formula	system	functional	remark	formation energy relative to 0.375 perovskite BaTiO3 + 0.625 perovskite BaSnO3 [meV per formula unit]
perovskite cell of 8 BaTiO3 units with 5 of its titanium atoms replaced by tin	a single unstressed quasi-random cell	r²SCAN+rVV10	not checked against measurements	-3.0